{"compound": "the reaction Ta(NH2)I3* → Ta(HI)(NH)I2* on N-terminated ε-TaN(10-11)", "method": "harmonic transition-state theory on RPBE//rev-vdW-DF2", "remark": "the barrier may be far too high, as the path may not begin at the reactant's lowest pose; only an estimate, as no saddle converged", "log10 of the forward rate constant in s⁻¹ (200 °C)": -1.8, "log10 of the forward rate constant in s⁻¹ (300 °C)": 0.9, "log10 of the forward rate constant in s⁻¹ (400 °C)": 2.8, "log10 of the backward rate constant in s⁻¹ (300 °C)": 11.9}
{"compound": "polar orthorhombic Hf₀.₅Zr₀.₅O₂ (S.G. 29, Pca21), 4.69% O site vacancies, uncompensated", "system": "fully relaxed (zero stress), one Hf₁₆Zr₁₆O₆₁ SQS realization, single ferroelectric domain, Voigt axes 1 ∥ long lattice vector and 3 ∥ P counted from fluorite", "method": "PBEsol", "remark": "not checked against measurements", "piezoelectric constant d33 [pm/V]": -4.9, "piezoelectric constant d31 [pm/V]": -1.0, "piezoelectric constant d32 [pm/V]": -2.0, "piezoelectric constant d15 [pm/V]": -2.1, "piezoelectric constant d24 [pm/V]": 8.4, "piezoelectric constant d33,f of a clamped film (along c) [pm/V]": -6.06}
{"compound": "amorphous Si3N4 with 4.3 NH2 and 4.3 NH per nm²", "system": "tetrakis(dimethylamido)hafnium adsorbed on a full inhibitor layer of acetic acid (bound by AcOH + NH2* → C2H3O2* + NH3; 4.3 per nm²), 1.16 nm² cell", "method": "HSE06-D3(BJ)//r²SCAN+rVV10", "remark": "not checked against measurements; one patch of a glass that a learned potential made; the slab has a lower form", "molecular adsorption energy (negative if bound) [eV]": -0.83}
{"compound": "lone Rh ad-atom directly on MgO(100), with no layer in between", "method": "transition-state theory on r²SCAN+rVV10", "remark": "this method missed its lab check on barriers; only a scale, as the barrier is under 3 kT", "rate per path of hopping in the easiest direction (400 °C) [s⁻¹]": 7.3e+10}
{"compound": "Pbcn HfO₂ (111) slab in vacuum (4 cation layers)", "system": "orientation given in the axes of a 4.9 × 5.7 × 5.2 Å cell, both faces clean", "method": "r²SCAN+rVV10", "remark": "not checked against measurements; it may have no barrier to the lower form; only metastable", "effective coordination number in cation layer 1 (counted from the surface, mean of both faces)": 4.9, "effective coordination number in cation layer 2 (counted from the surface, mean of both faces)": 5.9}
{"compound": "a-TiO₂ with a surface OH coverage of 4.1 per nm²", "system": "reaction Ru(tmm)(CO)3 → Ru(tmm)(CO)2* + CO (Ru(tmm)(CO)3 = tricarbonyl(trimethylenemethane)ruthenium) at a full inhibitor layer of bis(dimethylamino)dimethylsilane (bound by SiMe2(NMe2)2 + H* → SiC4H12N* + C2H7N; 2.0 per nm²), less one molecule per cell,, cell footprint 1.46 nm²", "method": "r²SCAN+rVV10", "remark": "one patch of a glass that a learned potential made", "Bader charge of the reacting O atom at the transition state [e]": -1.09, "Bader charge of the reacting Ru atom at the transition state [e]": 0.88, "Bader charge of the reacting C atom at the transition state [e]": 1.14}
{"compound": "the gas-phase reaction ZnCl(NEt2) → Zn(NEt2) + Cl", "method": "PBE0-D3(BJ)", "Zn-Cl distance to the leaving ligand in the reactant [Å]": 2.078, "total Wiberg-Mayer bond order to the leaving ligand": 0.48, "relaxed force constant of the bond that breaks [N/m]": 257, "Bader charge on the leaving ligand in the reactant [e]": -0.59, "electronic dissociation energy to unrelaxed fragments [kJ/mol]": 459}
{"compound": "the reaction Cu(P(CH3)3)(Cp)* → Cu(cyclo[CCHCHCHCH])(P(CH3)3)* + H* on Al-terminated θ-CuAl2(001)", "method": "harmonic transition-state theory on r²SCAN+rVV10//rev-vdW-DF2", "remark": "the same calculation in rev-vdW-DF2 missed its lab check on barriers", "log10 of the forward rate constant in s⁻¹ (200 °C)": 4.2, "log10 of the forward rate constant in s⁻¹ (300 °C)": 5.8, "log10 of the forward rate constant in s⁻¹ (400 °C)": 6.9, "log10 of the backward rate constant in s⁻¹ (300 °C, per site at unit coverages)": 3.3, "log10 of the reaction probability per collision from the gas (300 °C)": 0.0}
{"compound": "O-site Cl dopant in amorphous InGaZnO (In/Ga/Zn = 1/1/4)", "system": "site average, E_F at the conduction-band edge, referenced to ½Cl₂ and ½O₂", "method": "r2SCAN", "remark": "a learned potential made the glass; not checked against measurements; some of its traps are shallow in r2SCAN, and may ionise in a larger cell", "formation energy (charge -1) [eV]": 2.90}
{"compound": "SiO₂(101) (α-cristobalite, single SiOH: 4.9 nm⁻²)", "system": "In atom (in C5H14InO; bonded to 2 C and O, and to O of the surface) of reacted InMe2(OiPr) (turned into C5H14InO (with H from the slab, on O)), areal coverage of 0.61 per square nanometer", "method": "HSE06 ΔSCF on r²SCAN+rVV10 geometries", "remark": "its lab check passed, but had no case like this; its calibration, in a metal, may not carry over; other products may be lower", "core-level In 3d5/2 binding energy (from the vacuum level of the adsorbate-free surface, calibrated to one measured line) [eV]": 450.48}
{"compound": "clean Ge(001)-2×1", "system": "reaction As (adatom) + Ge (top layer) → As (top layer) + Ge (adatom) (incorporation of an adatom), 2.56 nm² cell", "method": "HSE06-D3(BJ)//r²SCAN+rVV10", "remark": "not checked against measurements", "incorporation energy (negative if favourable) [eV]": -0.27}
{"compound": "bare Ru(0001)", "system": "(cyclopentadienyl)tris(dimethylamido)hafnium adsorbed on a full inhibitor layer of methanethiol (bound by MeSH → CH3S* + ½ H2; 6.3 per nm²), 1.57 nm² cell", "method": "r²SCAN+rVV10", "shortest distance from the molecule's Hf to an inhibitor's H [Å]": 3.19, "height of the precursor's Hf above the undisturbed layer's top heavy atom [Å]": 3.7, "net Bader charge of the adsorbed molecule [e]": 0.00}